[r2SCAN meta-GGA] La2MgZn4Si3 (space group P-4m2): abs(C_Q) for Mg = 11.1 MHz, highest zero-field quadrupole resonance frequency of the Mg nuclei = 3.34 MHz